First-principles data

SiH4 on fluorinated α-Al2O3(1-102) with a terminal F coverage of 8.2 nm⁻² and a bridging F coverage of 8.2 nm⁻² (molecular adsorbate, areal density 0.82 nm⁻²) was studied in rev-vdW-DF2//r²SCAN+rVV10 (remark: not checked against measurements; the surface is metastable, as it has a lower form), where its binding energy to the surface (negative if bound) equals -0.18 eV.
Within optB88-vdW//rev-vdW-DF2, H2 adsorbed on Ti5Si3(0001) exposing both Si and Ti atoms (remark: the same calculation in rev-vdW-DF2 missed its lab check; the program warned about an electronic state) is found to have a ΔE_ads (negative for stable adsorption) of -0.36 eV.
Within r²SCAN+rVV10, trimethyl(pyrrolidino)silane adsorbed on Si(100)-(2×1), with one H on each dimer atom (molecular adsorbate, areal density 0.85 nm⁻²) (remark: not checked against measurements) is found to have a binding energy to the surface (negative if bound) of -0.50 eV.
adsorbed SiH4 on the hydroxylated (001) surface of monoclinic ZrO2, with 7.5 bridging OH groups per nm² (molecular adsorbate, areal density 0.93 nm⁻²) was studied in HSE06-D3//r²SCAN+rVV10 (remark: not checked against measurements), where its binding energy to the surface (negative if bound) equals -0.40 eV.
Within ωB97M-V//r²SCAN+rVV10, Ti(NMe2)4 adsorbed on amorphous Si3N4 with 4.3 NH2 and 4.3 NH per nm² (molecular adsorbate, areal density 0.86 nm⁻²) (remark: not checked against measurements; partly dissociated, with a bond stretched by over 18%; one small patch, and a learned potential made the glass; the surface is metastable, as it has a lower form; a bond of the surface opens) is found to have a binding energy to the surface (negative if bound) of -1.25 eV.
Within r²SCAN+rVV10, hexafluorobutadiene adsorbed on α-quartz SiO2(0001) with 9.7 geminal silanols per nm² (molecular adsorbate, areal density 0.70 nm⁻²) (remark: this method missed its lab check) is found to have a binding energy to the surface (negative if bound) of -0.47 eV.
Within HSE06-D3//r²SCAN+rVV10, AsH3 adsorbed on the hydroxylated monoclinic HfO2 (-111) surface (2.3 terminal OH/nm² and 2.3 bridging OH/nm²) (molecular adsorbate, areal density 0.76 nm⁻²) (remark: not checked against measurements) is found to have a binding energy to the surface (negative if bound) of -0.81 eV.
AlF3 on Al-terminated γ-TiAl(110) was studied in RPBE//rev-vdW-DF2 (remark: the same calculation in rev-vdW-DF2 missed its lab check), where its ΔE_ads (negative for stable adsorption) equals -1.66 eV and its formation energy E_f with respect to solid aluminum and gaseous HF and H2 equals -5.17 eV.